First-principles data

Formula & Symmetry & Case & Functional & Result & measured \\
\hline
Pd$_4$S & P$\bar{4}$2$_1$c, no. 114 & - & r2SCAN & B$_0$ 157 GPa & - \\
triclinic FeVO$_4$ & P$\bar{1}$, no. 2 & - & r²SCAN+U & calculated density 3.64 g/cm^3; E$_{hull}$ (compound itself excluded from the hull) 0 meV atom⁻¹ & density = 3.68 g/cm³ \\
NbSiSb & P4/nmm, no. 129 & (001)-oriented surface & r2SCAN & surface formation energy 0.88 J/m^2 & - \\
Li$_5$AgIn$_4$Al$_2$Te$_{12}$ & C2, no. 5 & - & r2SCAN & calculated density 4.67 g/cm^3; E$_{hull}$ (compound itself excluded from the hull) 1 meV atom⁻¹; E$_{coh}$ 3.02 eV atom⁻¹ & - \\